Simulation summary

According to r2SCAN, an O vacancy (charge +1; the missing O was bonded to 2 Ga and 1 Zn; nearest metals Ga at 1.8 Å, Zn at 2.1 Å, Ga at 2.2 Å, Zn at 2.8 Å and Ga at 3.2 Å) in amorphous InGaZnO_x (In/Ga/Zn molar ratio 2/3/1) (remark: not checked against measurements; a learned potential made the glass; it may ionize in a larger cell; this form is never the stable one in HSE06) has a standard deviation σ of the entire In, Ga and H hyperfine pattern in ESR of 108.9 mT, a standard deviation σ of the entire In, Ga and H hyperfine pattern in ESR after removing the nucleus with the largest contribution of 24.5 mT and a normalized participation ratio of the spin density (~170-atom cell) of 0.036.